With r²SCAN, we obtain for interstitial hydrogen in amorphous indium zinc oxide (In:Zn = 1:2) (defect charge -1, H bridging Zn and In at 1.60 and 2.25 Å respectively, H to nearest O 2.44 Å) (remark: a learned potential made the glass; this method's wavenumbers just missed their lab check) a highest harmonic wavenumber of H of 1667 cm-1 and a Bader charge of H of -0.44 e.
With RPBE//rev-vdW-DF2, we obtain for adsorbed Al(C2H5)2I on Al-terminated Al3Ta(110) (remark: the same calculation in rev-vdW-DF2 missed its lab check; some starts fell apart, so it may be short-lived) an adsorption energy (negative if bound) of -0.58 eV and a formation energy (against Al(s), CH4(g), HI(g) and H2(g)) of 1.64 eV.
With r²SCAN, we obtain for TaC in Fm-3m (in tension along [100], other stresses relaxed) (remark: past the first instability in r2SCAN) a transverse strain (perpendicular to the load and to [010], at 7.5% tensile strain) of -1.0 %, a transverse strain (perpendicular to the load and to [010], at 10% tensile strain) of -1.3 %, a transverse strain (perpendicular to the load and to [010], at 12.5% tensile strain) of -1.6 %, a transverse strain (perpendicular to the load and to [010], at 15% tensile strain) of -1.9 %, a transverse strain (perpendicular to the load and to [010], at 17.5% tensile strain) of -2.2 % and a transverse strain (perpendicular to the load and to [010], at 20% tensile strain) of -2.4 %.
With RPBE//rev-vdW-DF2, we obtain for atomic I adsorbed on Rh(111) (remark: the same calculation in rev-vdW-DF2 missed its lab check) an adsorption energy (negative if bound) of -2.64 eV and a formation energy (against HI(g) and H2(g)) of -1.61 eV.
With HSE06 at r2SCAN's lattice, we obtain for a hafnium vacancy defect complexed with a phosphorus-on-silicon substitution in zircon-type hafnium silicate (charge -1, C1 symmetry, local vibrational mode: the 2nd highest of 2 found about its light atoms, in a phonon gap) (remark: its lab check passed, but had no case like this; further local modes may be missing; may lie within the host's longitudinal optical band) a harmonic wavenumber of 733 cm-1.
Calculations on an O atom (bonded to 2 In and 2 Ga; 4.00 Å from the defect) at interstitial H (charge +1; as a hydroxyl; nearest metals Ga at 2.5 Å, In at 2.6 Å, In at 2.7 Å, In at 2.9 Å and Ga at 2.9 Å) in amorphous InGaZnO4 with LAK on r2SCAN geometries (remark: such values missed their lab check; a learned potential made the glass; includes a lasting rearrangement of the glass) yield a quadrupole coupling C_Q of ¹⁷O of -1.52 MHz.
With PBEsol ΔSCF on r2SCAN+rVV10 geometries, we obtain for a surface Co atom (bonded to 12 Co; 2.0 Å below the surface's top heavy atom; one of 16 alike) of Co(0001)-(1×1)-H with H in all fcc hollows (remark: its calibration, in a metal, may not carry over; about the mean of a spin-split line) a core-level Co 2p3/2 binding energy (from the Fermi level, calibrated to one measured line) of 778.34 eV.
Calculations on one He atom in HfAl2O5 in non-crystalline form (bottleneck of one cell, ring = 2 Al + 3 Hf + 5 O, d(bottleneck center–nearest atom) = 1.63 Å in the unperturbed host, guest–host d_min = 1.99 Å for He···O) with PBE0-D3(BJ) on r2SCAN+rVV10 geometries (remark: not checked against measurements; a learned potential made the glass) yield a barrier to permeation (highest point of the easiest path through the glass, relative to the free gas) of 1.57 eV and a barrier to diffusion (highest point of the easiest path through the glass, relative to the lowest site) of 1.29 eV.
With r2SCAN+rVV10, we obtain for SiH4 adsorbed on bare C54-TiSi2(001) (coverage 0.64 per nm², intact) (remark: not checked against measurements; the thin slab distorts; the surface is metastable, as it has a lower form) an adsorption energy (negative if bound) of -1.02 eV.
With scalar-relativistic Hartree-Fock, we obtain for a neutral As atom interacting with a neutral Y atom in vacuum (energies in the center-of-mass system, collision at zero impact parameter, lowest state found) (remark: not checked against measurements) a distance of closest approach (at 1 eV) of 2.077 Å, a distance of closest approach (at 3 eV) of 1.956 Å, a distance of closest approach (at 10 eV) of 1.708 Å, a distance of closest approach (at 30 eV) of 1.435 Å, a distance of closest approach (at 100 eV) of 1.125 Å and a distance of closest approach (at 300 eV) of 0.855 Å.
With PBE0-D3(BJ), we obtain for the gas-phase reaction Pt(Me-amd)2 → Pt(Me-amd) + Me-amd (Me-amd: N,N'-dimethylacetamidinato) a Pt-N distance to the leaving ligand in the reactant of 2.031 Å, a total Wiberg-Mayer bond order to the leaving ligand of 0.94, a Bader charge on the leaving ligand in the reactant of -0.36 e and an electronic dissociation energy to unrelaxed fragments of 527 kJ/mol.
With r2SCAN + Boltzmann transport with a constant mean free path, we obtain for Au2Be in I4/mmm (r2SCAN structure) (remark: this method missed its lab check; the mean Hall coefficient's sign depends on the scattering that is assumed; the bands' parts of the mean Hall coefficient nearly cancel, so unequal scattering could change even its sign) an ordinary weak-field Hall coefficient at 295 K (negative if electron-like) (field along a) of -0.441 ×10⁻¹⁰ m³/C, an ordinary weak-field Hall coefficient at 295 K (negative if electron-like) (field along c) of 0.309 ×10⁻¹⁰ m³/C and an ordinary weak-field Hall coefficient at 295 K (negative if electron-like) (averaged over directions) of -0.191 ×10⁻¹⁰ m³/C.
Calculations on the reaction Y* + F* + SiI4(g) → YI* + SiFI3(g) at a top Y atom (originally bonded to 8 F) on (010) YF3 surface (surface area of 1.66 nm² per cell) with RPBE//r2SCAN+rVV10 (remark: not checked against measurements) yield a reaction energy of the ligand's uptake of 0.00 eV.
With transition-state theory on HSE06-D3(BJ)//r2SCAN+rVV10, we obtain for Mo(CO)6 adsorbed on β-Si3N4(0001) terminated with 6.0 Cl/nm² and 6.0 NH/nm² (1.50 nm² supercell, gas pressure 10 Pa) (remark: not checked against measurements) a log10 of the equilibrium fractional coverage by the intact molecule, ignoring reactions (250 °C) of -9.1.
With r2SCAN ΔSCF on HSE06 geometries, we obtain for a Si atom (bonded to 4 O at 1.58 to 1.89 Å; 3.2 Å from the defect's centre; 2.3 Å into the amorphous SiO2 from the interface at the C face (000-1) of 4H-SiC) at an O vacancy (charge +2; 3.8 Å into the amorphous SiO2 from the interface at the C face (000-1) of 4H-SiC) in a stack of SiO2/4H-SiC structure with polar interfaces (remark: atoms' shifts narrowly missed their lab check; one small model of the interface; atoms move off their sites; the frozen core made Si's shifts 12% too large in test molecules; includes this model's interface dipole) a core-level Si 2p binding-energy shift (relative to the mean line inside the 4H-SiC without the defect) of 4.23 eV.
With r2SCAN on r2SCAN+rVV10 geometries, we obtain for a Hf atom (in C8H13HfO; bonded to O and 6 C, and to O of the surface) of the adsorbed product of the step O-H* + Hf(MeCp)2Me(OMe) → O-Hf(MeCp)Me(OMe)* + MeCpH on α-cristobalite SiO2(101) surface with 4.9 single silanol groups per nm² (surface concentration Γ = 0.61 nm⁻²) (remark: the product may have lower forms) a Bader charge of Hf (ground state) of 2.35 e, a Bader charge of Hf (with the core hole, counting its charge) of 2.35 e and an adsorbate's gain of Bader electrons with the core hole (which overstates the charge transfer) of 0.20.
With CCSD(T)//PBE0-D3(BJ), we obtain for the gas-phase reaction AsH2Br → AsH2 + Br a bond dissociation enthalpy at 298 K of 249.1 kJ/mol.
With r2SCAN+rVV10, we obtain for pseudomorphic Pt on W(110) (3 monolayers) a work function of 5.81 eV, a shortest distance from the first layer to substrate W of 2.69 Å, a Bader charge per atom of the first layer of -0.39 e, a magnitude of the top layer's Hirshfeld spin moment per atom of 0.00 μB and a top layer's d-band centre relative to the Fermi level of -2.16 eV.
Calculations on interstitial B in 4H-SiC in P63mc (4H polytype, charge +3, C3v symmetry, local vibrational mode: the 2nd highest of 2, 2-fold degenerate, in a phonon gap) with r²SCAN yield a share of the mode's kinetic energy (on a C 1.74 Å from the defect's B, the lower in share of 2 such) of 0.04, a share of the mode's kinetic energy (on a Si 2.31 Å from the defect's B, the 3rd highest in share of 5 such) of 0.03, a share of the mode's kinetic energy (on a Si 2.31 Å from the defect's B, the 4th highest in share of 5 such) of 0.03 and a share of the mode's kinetic energy (on a Si 2.31 Å from the defect's B, the 5th highest in share of 5 such) of 0.03.
With r²SCAN, we obtain for an O atom (bonded to 2 In, 1 Ga and 1 Zn; 3.43 Å from the defect) at interstitial H (charge +1; as a hydroxyl; nearest metals Ga at 2.4 Å, In at 2.5 Å, Zn at 2.8 Å, Ga at 2.9 Å and In at 3.4 Å) in amorphous phase of In-Ga-Zn-O with 2:2:1 cation stoichiometry (remark: not checked against measurements; a learned potential made the glass; without the cell's charged background, about 0.2 eV higher per unit of positive charge; with the core hole its sign may differ) an initial-state O 1s binding-energy shift (relative to its element's mean in the defect-free film) of 0.30 eV and an initial-state O 1s binding-energy shift (relative to the same atom without the defect) of 0.13 eV.
With rev-vdW-DF2//r2SCAN+rVV10, we obtain for the reaction Cl* + H* → HCl(g) (recombinative desorption) at neighbouring atoms of two dimers in one row (Si-Cl and Si-H) on otherwise H-covered Si(001)-2×1, with one P atom as the first atom's partner in its dimer (no H on P, 2.36 nm² cell) (remark: not checked against measurements) a reaction energy (to the separated products) of 3.14 eV.
Calculations on gaseous Al(iBu)3 (name: triisobutylaluminium (TIBA)) with ωB97M-V without VV10//ωB97X-D3(BJ) (remark: not checked against measurements) yield a mean static electronic polarizability of 26.3 Å³.
With HSE06-D3//r2SCAN+rVV10, we obtain for XeF2 on hydroxylated m-HfO2(-111) (2.3 terminal OH, 2.3 bridging OH, 2.3 H2O per nm²) (coverage 0.76 per nm², reacted: split into Xe (unbound) and 2 × F (on Hf), 2 Xe-F bonds opened) (remark: not checked against measurements; other products may be lower) a reactive adsorption energy from the gas (negative if exothermic) of -2.74 eV.
Calculations on a sulfur vacancy defect complexed with a carbon-on-sulfur substitution in 2H-molybdenum disulfide (2H structure, cell fixed at measured values, net charge -2, local symmetry C_3v) with PBEsol yield a mean distance from C to 3 Mo neighbours (for the defect's C) of 1.971 Å.